Relaxed structures from a DFT study of a regular O atom near the interface of SiO2 on the polar faces of 4H-SiC

They can include metastable forms and reference structures, such as a clean host or a free molecule. Learned potentials proposed many of the starting structures, and made any amorphous part.

A reaction's end (C91H9O63Si120, charge +1), relaxed in r2SCAN:
283
Lattice="11.0972 0 0 -0.4268 11.089 0 -0.8096 0.6209 25.9901" pbc="T T T"
C 4.059 4.635 0.5
C 4.929 1.634 0.641
C 3.169 7.625 0.622
C 7.958 1.041 0.73
C 0.97 5.301 0.72
C 6.156 6.863 0.695
C 8.274 9.027 0.696
C 10.848 0.112 0.756
C 1.883 2.382 0.753
C 10.01 3.051 0.778
C 7.03 3.889 0.772
C 9.181 6.066 0.809
C 0.181 8.289 0.796
C 5.301 9.816 0.778
C 2.315 10.56 0.751
Si 3.623 2.898 1.225
Si 2.752 5.853 1.16
Si 6.593 2.174 1.339
Si 5.736 5.13 1.286
Si 7.851 7.321 1.344
Si 4.875 8.085 1.325
Si 1.893 8.818 1.333
Si 7.031 10.321 1.261
Si 1.456 0.661 1.37
Si 0.603 3.579 1.373
Si 8.735 4.317 1.381
Si -0.228 6.585 1.426
Si 9.98 9.499 1.368
Si 4.031 11.042 1.353
Si 9.631 1.364 1.486
C 2.748 5.843 3.12
C 6.592 2.15 3.231
C 3.618 2.898 3.158
C 5.726 5.111 3.191
C 7.873 7.319 3.23
C 4.876 8.072 3.213
C 1.902 8.805 3.227
C 7.032 10.311 3.187
C 4.032 11.036 3.236
C 1.466 0.668 3.255
C 9.599 1.387 3.325
C 0.616 3.608 3.256
C 8.733 4.356 3.258
C -0.224 6.572 3.283
C 9.997 9.521 3.254
Si 3.182 1.178 3.847
Si 5.308 3.386 3.833
Si 2.338 4.125 3.811
Si 7.436 5.595 3.846
Si 4.446 6.341 3.814
Si 1.495 7.072 3.841
Si 6.589 8.571 3.828
Si 6.169 0.428 3.852
Si 0.207 1.895 3.911
Si 8.296 2.632 3.881
Si 10.443 4.844 3.882
Si 9.58 7.804 3.88
Si 3.604 9.306 3.856
Si 0.616 10.026 3.871
Si 8.723 10.75 3.89
C 5.311 3.38 5.741
C 2.341 4.125 5.729
C 7.441 5.597 5.745
C 4.452 6.344 5.725
C 1.491 7.074 5.743
C 6.588 8.566 5.736
C 6.168 0.417 5.753
C 3.181 1.173 5.756
C 0.197 1.897 5.792
C 8.295 2.632 5.768
C 10.441 4.85 5.766
C 9.582 7.808 5.768
C 3.605 9.304 5.756
C 0.617 10.029 5.773
C 8.721 10.755 5.778
Si 1.478 0.669 6.395
Si 9.575 1.396 6.381
Si 6.584 2.138 6.371
Si 3.61 2.893 6.377
Si 0.637 3.629 6.372
Si 8.727 4.362 6.365
Si 5.728 5.112 6.352
Si 2.76 5.844 6.372
Si -0.218 6.579 6.364
Si 7.863 7.329 6.358
Si 4.882 8.068 6.363
Si 1.904 8.798 6.381
Si 10.007 9.531 6.394
Si 7.012 10.278 6.389
Si 4.034 11.026 6.381
C 8.73 4.36 8.249
C 5.725 5.114 8.243
C -0.213 6.584 8.246
C 7.862 7.337 8.245
C 1.476 0.673 8.292
C 9.572 1.392 8.264
C 6.581 2.129 8.265
C 3.611 2.889 8.283
C 0.642 3.63 8.257
C 2.758 5.844 8.278
C 4.884 8.067 8.268
C 1.904 8.799 8.279
C 10.006 9.537 8.29
C 7.011 10.282 8.294
C 4.032 11.023 8.289
Si 10.038 3.109 8.847
Si 6.993 3.864 8.832
Si 9.164 6.115 8.823
Si 7.871 0.918 8.916
Si 4.879 1.657 8.931
Si 1.907 2.404 8.918
Si 4.032 4.612 8.911
Si 1.052 5.348 8.904
Si 6.162 6.833 8.883
Si 3.185 7.567 8.91
Si 0.196 8.302 8.899
Si 8.292 9.051 8.907
Si 5.304 9.786 8.915
Si 2.326 10.525 8.909
Si -0.666 11.269 8.906
C 10.05 3.095 10.715
C 6.986 3.857 10.688
C 9.166 6.12 10.678
C 1.906 2.413 10.831
C 4.037 4.614 10.825
C 1.051 5.344 10.82
C 6.166 6.833 10.787
C 3.19 7.57 10.824
C 0.192 8.298 10.797
C 8.285 9.054 10.832
C 5.298 9.787 10.842
C 2.321 10.528 10.804
C -0.67 11.277 10.806
C 7.871 0.919 10.857
C 4.876 1.658 10.868
Si 8.735 4.355 11.106
Si 1.47 0.682 11.41
Si 6.598 2.181 11.44
Si 5.768 5.097 11.388
Si -0.253 6.562 11.398
Si 7.885 7.289 11.382
Si 1.897 8.803 11.421
Si 10.02 9.547 11.403
Si 6.992 10.279 11.429
Si 9.592 1.429 11.458
Si 3.596 2.91 11.498
Si 0.604 3.625 11.456
Si 2.762 5.846 11.455
Si 4.895 8.054 11.459
Si 4.007 11.01 11.469
C 8.747 4.33 12.833
C 1.474 0.683 13.271
C 5.816 5.094 13.273
C -0.274 6.533 13.304
C 7.929 7.238 13.282
C 1.892 8.802 13.3
C 10.036 9.554 13.277
C 9.594 1.458 13.447
C 6.618 2.221 13.376
C 0.568 3.631 13.415
C 2.783 5.863 13.365
C 4.924 8.052 13.412
C 7.043 10.282 13.404
C 4.006 10.995 13.398
C 3.579 2.932 13.469
Si 7.643 5.415 13.81
Si 8.369 2.884 13.903
Si 10.203 4.794 13.862
Si 4.543 6.294 13.934
Si 1.428 7.077 13.908
Si 9.618 7.807 13.86
Si 0.639 10.05 13.9
Si 6.064 0.57 13.962
Si 3.143 1.166 13.971
Si 0.237 1.887 14.008
Si 5.333 3.446 13.973
Si 6.67 8.385 13.968
Si 8.81 10.79 13.957
Si 2.242 4.205 14.056
Si 3.561 9.22 14.052
H 6.71 10.242 14.468
C 8.724 4.406 15.164
H 1.262 7.159 15.353
O 9.552 7.932 15.49
O 0.673 10.221 15.545
O 6.048 0.475 15.574
O 2.96 1.03 15.601
O 5.51 3.639 15.602
O 4.794 6.173 15.56
O 7.005 8.539 15.59
O 8.734 10.503 15.579
O 0.437 1.669 15.666
O 1.982 4.492 15.668
O 3.337 8.953 15.664
Si 1.535 0.552 16.244
H 8.7 4.448 16.25
Si 8.509 8.986 16.154
Si 5.18 4.925 16.54
H 10.41 1.791 17.123
Si 2.386 5.139 17.113
O 2.436 6.756 17.098
Si 3.079 8.249 17.129
Si 6.212 0.763 17.162
O 7.445 1.788 17.313
O 3.869 4.574 17.412
O 6.27 5.295 17.664
O 8.757 8.952 17.715
O 4.874 1.46 17.753
O 4.547 8.17 17.786
O 6.07 10.396 17.824
O 1.226 11.511 17.839
O 10.003 1.523 17.958
O 2.097 9.118 18.073
O 1.486 4.586 18.334
Si 8.598 2.155 18.396
O 8.716 3.777 18.519
Si 5.575 9.071 18.635
O 8.943 6.481 18.7
Si 8.389 7.984 18.96
O 6.777 8.077 19.049
Si 1.474 10.33 18.957
Si 4.544 2.225 19.157
O 2.982 2.61 19.275
Si 5.88 5.047 19.266
O 5.485 3.49 19.406
Si 8.701 5.077 19.492
O 0.054 10.014 19.644
Si 1.871 3.708 19.662
H 4.828 5.942 19.734
O 8.14 1.446 19.775
O 4.844 9.578 19.963
O 7.227 5.234 20.144
O 0.518 2.996 20.198
O 2.495 10.675 20.184
O 4.957 1.173 20.3
O 9.045 8.589 20.288
O 9.803 4.874 20.644
Si 4.05 10.774 20.682
Si 10.09 9.698 20.826
O 2.428 4.657 20.879
Si 8.658 1.169 21.281
Si -0.521 3.605 21.3
O 9.25 10.994 21.305
O 9.507 2.483 21.72
O 1.047 6.705 21.751
O -0.226 9.037 22.078
O 7.343 0.93 22.211
Si 1.647 5.255 22.178
O 4.522 10.662 22.225
O 0.407 4.222 22.498
Si 0.193 7.644 22.759
Si 5.62 11.522 23.073
O 9.962 6.803 23.199
O 2.53 5.519 23.508
O 5.214 1.57 23.828
O 1.142 7.918 24.048
O 8.831 4.464 24.094
O 4.105 3.703 24.219
O 9.762 2.034 24.31
O 5.081 5.99 24.308
O 3.937 8.184 24.264
O 6.678 8.246 24.273
O 2.387 10.119 24.328
O 8.707 10.377 24.327
O 6.158 10.654 24.311
O -0.003 11.238 24.326
O 2.616 1.587 24.362
Si 9.587 5.881 24.467
Si 3.679 5.179 24.603
Si 4.07 2.207 24.746
Si 5.321 7.514 24.815
Si 2.442 8.563 24.761
Si 7.316 9.67 24.832
Si 1.496 11.32 24.897
Si 9.63 11.628 24.88
Si 8.795 3.124 25.038
O 7.443 2.142 25.321
O -0.096 5.665 25.281
O 8.547 6.768 25.351
H 0.992 3.014 25.647
H 6.252 4.498 25.667
H -0.649 8.863 25.691
H 4.459 10.447 25.675

A reaction's end (C91H9O63Si120, charge +1), relaxed in r2SCAN:
283
Lattice="11.0972 0 0 -0.4268 11.089 0 -0.8096 0.6209 25.9901" pbc="T T T"
C 4.06 4.637 0.5
C 4.931 1.637 0.643
C 3.171 7.625 0.62
C 7.961 1.041 0.729
C 0.972 5.302 0.72
C 6.158 6.864 0.693
C 8.275 9.029 0.692
C 2.317 10.56 0.749
C 10.85 0.113 0.754
C 1.886 2.383 0.752
C 10.014 3.052 0.777
C 7.033 3.89 0.77
C 9.183 6.068 0.807
C 0.183 8.289 0.795
C 5.303 9.817 0.775
Si 3.625 2.9 1.227
Si 2.753 5.854 1.163
Si 6.596 2.176 1.34
Si 5.738 5.13 1.286
Si 7.853 7.322 1.343
Si 4.877 8.086 1.324
Si 1.895 8.819 1.333
Si 7.033 10.322 1.262
Si 1.459 0.662 1.369
Si 0.605 3.58 1.375
Si 8.738 4.318 1.381
Si -0.225 6.586 1.427
Si 9.983 9.5 1.367
Si 4.033 11.043 1.353
Si 9.633 1.365 1.486
C 2.75 5.843 3.121
C 6.594 2.151 3.229
C 3.619 2.899 3.158
C 5.728 5.111 3.189
C 7.875 7.319 3.228
C 4.878 8.072 3.211
C 1.905 8.805 3.225
C 7.034 10.311 3.185
C 4.034 11.036 3.235
C 1.468 0.668 3.252
C 9.602 1.388 3.324
C 0.619 3.609 3.256
C 8.735 4.356 3.256
C -0.222 6.572 3.282
C 10 9.521 3.251
Si 3.184 1.178 3.847
Si 5.309 3.387 3.834
Si 2.34 4.126 3.813
Si 7.438 5.594 3.846
Si 4.448 6.34 3.815
Si 1.496 7.072 3.843
Si 6.591 8.571 3.828
Si 6.171 0.429 3.852
Si 0.21 1.895 3.912
Si 8.299 2.632 3.882
Si 10.445 4.844 3.884
Si 9.582 7.804 3.88
Si 3.606 9.306 3.856
Si 0.619 10.026 3.87
Si 8.726 10.751 3.889
C 6.17 0.417 5.75
C 5.313 3.38 5.74
C 2.343 4.125 5.731
C 7.442 5.595 5.743
C 4.454 6.342 5.725
C 1.493 7.073 5.744
C 6.59 8.565 5.732
C 3.184 1.172 5.755
C 0.201 1.897 5.79
C 8.297 2.631 5.767
C 10.442 4.849 5.767
C 9.584 7.807 5.766
C 3.607 9.303 5.755
C 0.622 10.029 5.77
C 8.724 10.755 5.774
Si 1.481 0.668 6.396
Si 9.579 1.395 6.379
Si 6.585 2.138 6.37
Si 3.612 2.892 6.379
Si 0.64 3.628 6.375
Si 8.727 4.361 6.368
Si 5.73 5.11 6.355
Si 2.762 5.843 6.375
Si -0.217 6.578 6.366
Si 7.865 7.326 6.356
Si 4.884 8.066 6.363
Si 1.907 8.798 6.382
Si 10.011 9.531 6.391
Si 7.016 10.277 6.387
Si 4.036 11.026 6.381
C 5.727 5.111 8.247
C -0.214 6.583 8.249
C 7.862 7.332 8.239
C 1.479 0.671 8.293
C 9.578 1.393 8.258
C 6.581 2.128 8.26
C 3.613 2.886 8.286
C 0.644 3.63 8.26
C 8.729 4.358 8.254
C 2.758 5.842 8.28
C 4.886 8.064 8.265
C 1.906 8.798 8.28
C 10.012 9.536 8.282
C 7.015 10.281 8.287
C 4.034 11.022 8.286
Si 10.039 3.109 8.849
Si 6.992 3.858 8.839
Si 9.161 6.115 8.829
Si 7.875 0.921 8.908
Si 4.883 1.654 8.933
Si 1.909 2.402 8.921
Si 4.032 4.61 8.915
Si 1.052 5.348 8.909
Si 6.164 6.831 8.885
Si 3.187 7.566 8.911
Si 0.198 8.302 8.899
Si 8.299 9.045 8.896
Si 5.308 9.784 8.913
Si 2.332 10.524 8.912
Si -0.664 11.267 8.905
C 10.05 3.098 10.717
C 6.983 3.847 10.701
C 9.159 6.12 10.686
C 7.879 0.926 10.829
C 1.906 2.41 10.835
C 4.035 4.611 10.83
C 1.049 5.346 10.827
C 6.164 6.829 10.79
C 3.19 7.568 10.824
C 0.193 8.296 10.798
C 8.299 9.042 10.8
C 5.309 9.785 10.827
C 2.327 10.525 10.811
C -0.668 11.274 10.805
C 4.88 1.652 10.877
Si 8.732 4.354 11.112
Si 1.472 0.677 11.412
Si 5.767 5.092 11.395
Si -0.26 6.563 11.404
Si 7.877 7.298 11.39
Si 1.896 8.799 11.421
Si 10.016 9.542 11.4
Si 7.026 10.279 11.416
Si 9.591 1.43 11.451
Si 6.604 2.161 11.451
Si 3.597 2.904 11.501
Si 0.603 3.624 11.459
Si 2.761 5.845 11.459
Si 4.896 8.058 11.456
Si 4.021 10.999 11.471
C 8.734 4.336 12.84
C 1.478 0.677 13.274
C 5.813 5.076 13.282
C -0.292 6.538 13.317
C 7.892 7.27 13.306
C 1.876 8.797 13.303
C 10.017 9.556 13.28
C 7.032 10.278 13.312
C 9.589 1.456 13.439
C 6.618 2.169 13.438
C 0.564 3.629 13.419
C 2.78 5.862 13.372
C 4.913 8.054 13.408
C 4.024 10.982 13.425
C 3.579 2.922 13.473
Si 7.631 5.431 13.816
Si 6.181 0.413 13.887
Si 8.368 2.881 13.906
Si 10.195 4.794 13.866
Si 4.55 6.295 13.934
Si 1.417 7.074 13.911
Si 9.588 7.816 13.862
Si 6.653 8.524 13.933
Si 0.62 10.046 13.897
Si 8.747 10.786 13.929
Si 3.156 1.154 13.97
Si 0.232 1.879 14.001
Si 5.334 3.419 13.98
Si 3.547 9.205 14.04
Si 2.242 4.199 14.054
C 8.721 4.408 15.169
H 1.256 7.158 15.358
O 9.474 7.943 15.499
O 0.67 10.212 15.547
O 2.971 1.015 15.604
O 5.502 3.618 15.615
O 4.799 6.168 15.566
O 6.92 8.719 15.603
O 8.736 10.544 15.573
O 0.444 1.666 15.664
O 1.989 4.482 15.672
O 3.346 8.949 15.668
O 5.778 11.211 15.662
H 6.118 10.266 15.765
Si 1.537 0.545 16.234
Si 8.48 9.041 16.151
H 8.704 4.452 16.255
Si 5.18 4.917 16.538
H 10.43 1.785 17.089
Si 2.39 5.131 17.111
O 2.44 6.749 17.106
Si 3.074 8.243 17.126
Si 6.236 0.734 17.281
O 7.458 1.758 17.304
O 3.873 4.569 17.423
O 4.871 1.474 17.683
O 6.271 5.283 17.666
O 8.689 8.975 17.721
O 4.545 8.175 17.793
O 1.23 11.508 17.834
O 10.021 1.527 17.929
O 6.053 10.393 17.983
O 2.096 9.113 18.078
O 1.49 4.576 18.334
Si 8.628 2.159 18.383
O 8.722 3.778 18.494
O 8.935 6.485 18.692
Si 5.541 9.016 18.726
Si 8.374 7.982 18.963
Si 1.461 10.326 18.951
Si 4.537 2.209 19.124
O 6.76 8.038 19.102
O 2.985 2.595 19.274
Si 5.885 5.018 19.262
O 5.5 3.453 19.387
Si 8.706 5.074 19.478
O 0.037 10.013 19.631
Si 1.872 3.701 19.662
H 4.827 5.897 19.749
O 8.161 1.449 19.757
O 4.781 9.482 20.049
O 7.233 5.205 20.137
O 4.986 1.099 20.195
O 0.523 2.984 20.198
O 2.471 10.677 20.189
O 9.039 8.587 20.285
O 9.814 4.868 20.623
Si 4.023 10.751 20.691
Si 10.085 9.696 20.823
O 2.432 4.648 20.878
Si 8.659 1.171 21.274
Si -0.517 3.603 21.297
O 9.243 10.992 21.302
O 9.505 2.486 21.714
O 1.048 6.703 21.743
O -0.225 9.033 22.069
O 7.331 0.941 22.187
Si 1.65 5.256 22.176
O 4.488 10.72 22.233
O 0.408 4.222 22.493
Si 0.196 7.641 22.755
Si 5.618 11.544 23.077
O 9.965 6.8 23.195
O 2.53 5.526 23.504
O 5.236 1.597 23.845
O 1.144 7.918 24.041
O 8.836 4.463 24.091
O 4.089 3.705 24.214
O 9.768 2.036 24.305
O 5.081 5.99 24.306
O 3.938 8.184 24.261
O 6.678 8.248 24.271
O 2.387 10.115 24.326
O 8.707 10.382 24.322
O 6.16 10.652 24.291
O 0 11.24 24.324
O 2.627 1.579 24.356
Si 9.59 5.882 24.467
Si 3.676 5.184 24.605
Si 4.071 2.214 24.752
Si 5.323 7.514 24.815
Si 2.443 8.561 24.761
Si 7.317 9.672 24.828
Si 1.5 11.319 24.897
Si 9.634 11.63 24.879
Si 8.802 3.125 25.039
O 7.453 2.138 25.32
O -0.092 5.669 25.279
O 8.548 6.768 25.348
H 0.995 3.015 25.646
H 6.255 4.499 25.665
H -0.646 8.863 25.689
H 4.46 10.448 25.672

A reaction's end (C91H9O63Si120, charge +1), relaxed in HSE06:
283
Lattice="11.0972 0 0 -0.4268 11.089 0 -0.8096 0.6209 25.9901" pbc="T T T"
C 4.06 4.639 0.511
C 3.168 7.63 0.635
C 7.965 1.052 0.742
C 4.935 1.639 0.659
C 0.97 5.305 0.731
C 6.156 6.869 0.711
C 8.275 9.036 0.714
C 10.852 0.119 0.78
C 1.888 2.387 0.772
C 10.015 3.057 0.803
C 7.033 3.896 0.788
C 9.186 6.073 0.814
C 0.184 8.296 0.815
C 5.306 9.823 0.792
C 2.319 10.567 0.771
Si 3.629 2.903 1.24
Si 2.752 5.857 1.175
Si 5.736 5.135 1.298
Si 4.876 8.092 1.337
Si 7.035 10.333 1.278
Si 1.461 0.667 1.39
Si 6.598 2.181 1.358
Si 0.608 3.585 1.393
Si 8.738 4.325 1.397
Si -0.224 6.59 1.443
Si 7.855 7.327 1.355
Si 1.896 8.825 1.35
Si 9.983 9.505 1.386
Si 4.035 11.049 1.369
Si 9.634 1.371 1.508
C 2.752 5.849 3.129
C 6.596 2.158 3.245
C 3.623 2.904 3.169
C 5.729 5.118 3.2
C 7.877 7.325 3.239
C 4.879 8.079 3.223
C 1.907 8.812 3.239
C 7.036 10.319 3.198
C 4.037 11.042 3.249
C 1.471 0.674 3.27
C 9.604 1.394 3.342
C 0.621 3.615 3.272
C 8.737 4.364 3.27
C -0.219 6.578 3.296
C 10.001 9.527 3.268
Si 5.312 3.394 3.843
Si 2.344 4.132 3.821
Si 4.45 6.348 3.822
Si 6.593 8.578 3.834
Si 6.173 0.435 3.862
Si 3.187 1.185 3.858
Si 0.213 1.901 3.923
Si 8.3 2.639 3.891
Si 10.447 4.85 3.892
Si 7.439 5.601 3.853
Si 1.5 7.078 3.85
Si 9.583 7.81 3.888
Si 3.609 9.314 3.865
Si 0.621 10.032 3.881
Si 8.727 10.756 3.9
C 5.316 3.388 5.745
C 2.347 4.132 5.735
C 7.445 5.603 5.747
C 4.456 6.351 5.728
C 1.497 7.08 5.748
C 6.592 8.573 5.736
C 6.172 0.424 5.757
C 3.188 1.18 5.763
C 0.205 1.903 5.799
C 8.3 2.639 5.773
C 10.446 4.856 5.772
C 9.587 7.814 5.773
C 3.61 9.312 5.763
C 0.624 10.036 5.778
C 8.726 10.761 5.783
Si 1.486 0.675 6.399
Si 9.582 1.402 6.38
Si 6.589 2.145 6.371
Si 3.616 2.901 6.38
Si 0.644 3.636 6.375
Si 8.731 4.369 6.366
Si 5.732 5.119 6.353
Si 2.766 5.851 6.375
Si -0.213 6.585 6.364
Si 7.866 7.335 6.355
Si 4.887 8.074 6.363
Si 1.91 8.805 6.383
Si 10.013 9.538 6.394
Si 7.017 10.284 6.391
Si 4.04 11.034 6.386
C 8.736 4.367 8.248
C 5.73 5.122 8.241
C -0.208 6.591 8.244
C 7.864 7.343 8.235
C 1.485 0.678 8.295
C 9.581 1.399 8.256
C 6.586 2.136 8.258
C 3.618 2.896 8.284
C 0.649 3.636 8.256
C 2.763 5.851 8.278
C 4.89 8.073 8.265
C 1.911 8.806 8.28
C 10.015 9.545 8.283
C 7.018 10.289 8.288
C 4.039 11.03 8.292
Si 10.044 3.114 8.84
Si 6.997 3.869 8.824
Si 9.165 6.125 8.813
Si 7.88 0.928 8.907
Si 4.889 1.665 8.928
Si 1.915 2.411 8.916
Si 4.038 4.619 8.906
Si 1.056 5.354 8.9
Si 6.168 6.841 8.878
Si 3.192 7.573 8.903
Si 0.2 8.31 8.891
Si 8.301 9.056 8.896
Si 5.314 9.791 8.913
Si 2.335 10.53 8.908
Si -0.66 11.276 8.901
C 10.057 3.102 10.704
C 6.99 3.861 10.676
C 9.162 6.134 10.663
C 7.884 0.933 10.822
C 1.914 2.42 10.826
C 4.043 4.623 10.818
C 1.053 5.351 10.815
C 6.169 6.84 10.783
C 3.195 7.573 10.819
C 0.197 8.304 10.788
C 8.301 9.057 10.795
C 5.316 9.787 10.831
C 2.332 10.528 10.811
C -0.661 11.285 10.797
C 4.888 1.667 10.866
Si 8.739 4.367 11.079
Si 1.476 0.688 11.399
Si 9.594 1.436 11.447
Si 6.621 2.183 11.434
Si 0.605 3.629 11.447
Si 5.779 5.1 11.374
Si 2.763 5.849 11.441
Si -0.261 6.568 11.377
Si 7.886 7.312 11.378
Si 4.9 8.06 11.443
Si 1.899 8.798 11.397
Si 10.019 9.555 11.387
Si 7.03 10.292 11.433
Si 4.033 11.01 11.437
Si 3.604 2.921 11.485
C 8.75 4.358 12.804
C 1.488 0.69 13.26
C 5.837 5.08 13.257
C -0.308 6.531 13.279
C 7.896 7.286 13.276
C 1.843 8.769 13.291
C 10.028 9.569 13.26
C 7.025 10.295 13.327
C 4.088 11.207 13.343
C 9.59 1.462 13.431
C 6.663 2.227 13.37
C 0.565 3.633 13.402
C 2.778 5.872 13.357
C 4.93 8.019 13.414
C 3.585 2.977 13.452
Si 10.195 4.798 13.837
Si 7.653 5.449 13.787
Si 9.591 7.828 13.839
Si 8.382 2.91 13.868
Si 4.569 6.239 13.925
Si 1.365 7.023 13.895
Si 0.618 10.064 13.89
Si 8.743 10.783 13.931
Si 6.259 0.518 13.96
Si 3.141 1.245 13.953
Si 0.229 1.882 13.994
Si 5.366 3.427 13.958
Si 2.237 4.21 14.038
Si 6.676 8.542 13.973
Si 3.44 8.788 14.126
H 3.983 10.452 14.165
C 8.732 4.424 15.127
H 1.242 7.101 15.348
O 9.543 7.948 15.467
O 0.698 10.211 15.527
O 6.059 0.439 15.563
O 2.975 1.018 15.572
O 5.53 3.617 15.586
O 4.769 6.122 15.554
O 6.996 8.567 15.595
O 8.745 10.511 15.557
O 0.454 1.657 15.65
O 1.973 4.466 15.652
O 3.26 8.738 15.713
Si 8.497 9.004 16.133
Si 1.551 0.542 16.222
H 8.717 4.46 16.212
Si 5.171 4.879 16.534
Si 6.21 0.722 17.144
H 10.413 1.787 17.104
Si 2.368 5.043 17.121
O 2.378 6.659 17.177
Si 3.021 8.133 17.238
O 7.461 1.718 17.322
O 3.861 4.503 17.395
O 4.887 1.454 17.733
O 6.243 5.265 17.665
O 8.758 8.936 17.694
O 6.005 10.356 17.832
O 1.262 11.469 17.814
O 10.026 1.535 17.949
O 4.495 8.122 17.861
O 2.031 9.048 18.108
O 1.478 4.462 18.328
Si 8.608 2.134 18.387
O 8.696 3.759 18.483
O 8.95 6.462 18.699
Si 5.562 9.033 18.661
Si 8.396 7.968 18.937
O 6.783 8.049 19.028
Si 1.469 10.312 18.963
Si 4.564 2.186 19.151
O 3.003 2.554 19.314
Si 5.88 5.012 19.269
O 5.488 3.458 19.416
Si 8.703 5.048 19.47
Si 1.878 3.64 19.685
O 0.053 10.05 19.668
O 8.176 1.443 19.78
H 4.828 5.901 19.751
O 4.873 9.523 20.017
O 7.234 5.206 20.13
O 0.536 2.93 20.236
O 2.524 10.638 20.162
O 4.996 1.118 20.268
O 9.053 8.582 20.259
O 9.811 4.814 20.61
Si 4.069 10.74 20.686
Si 10.082 9.685 20.828
O 2.418 4.632 20.872
Si 8.66 1.153 21.29
Si -0.515 3.568 21.306
O 9.228 10.962 21.325
O 9.518 2.452 21.748
O 1.056 6.686 21.76
O -0.232 9.005 22.067
O 7.333 0.928 22.205
Si 1.649 5.233 22.177
O 4.512 10.671 22.237
O 0.405 4.209 22.493
Si 0.204 7.627 22.765
Si 5.618 11.525 23.078
O 9.979 6.788 23.22
O 2.536 5.486 23.505
O 5.218 1.569 23.843
O 1.157 7.917 24.044
O 8.832 4.467 24.128
O 4.13 3.705 24.244
O 9.758 2.039 24.341
O 5.073 6.003 24.322
O 3.938 8.197 24.285
O 6.678 8.254 24.302
O 2.377 10.123 24.348
O 6.166 10.658 24.311
O 2.626 1.592 24.385
O 8.712 10.385 24.359
O -0.001 11.257 24.352
Si 9.593 5.881 24.492
Si 3.681 5.178 24.613
Si 4.08 2.209 24.764
Si 5.318 7.523 24.834
Si 2.442 8.57 24.775
Si 7.317 9.679 24.851
Si 1.498 11.331 24.919
Si 9.632 11.636 24.908
Si 8.797 3.128 25.069
O -0.096 5.672 25.311
O 7.447 2.15 25.357
O 8.559 6.771 25.373
H 0.996 3.015 25.668
H 6.253 4.503 25.684
H -0.646 8.873 25.711
H 4.465 10.455 25.69
